Simulation summary

Q: What does DD-RSH-CAM give for H on P's site in InAl3P4 (P-43m) (an ordered alloy) (remark: a charge may not be stable)?
A: The q_min (lowest stable charge state) is -2 e.